DFT results

Sr2Ru3O8(31-1) surface in C2/m, top layer O, then O and Ru, from the bulk band edges by DFT (r2SCAN) -> CBM depth below vacuum 3.95 eV
rock-salt PbSe, lanthanum-for-lead substitution (LaPb) by DD-RSH-CAM (remark: further charges may be stable) -> (0/+1) defect level above the top of the valence band 0.53 eV, (0/+1) defect level below the bottom of the conduction band 0.00 eV
Ba2SmReO6(111) surface in Fm-3m, top layer half a layer of Sm, then Ba by DFT (r2SCAN) -> surface energy 1.31 J/m^2
SrZn11(210) surface in I41/amd, top layer half a layer of Zn, then Zn and 3 Zn by DFT (r2SCAN) -> work function Φ 3.84 eV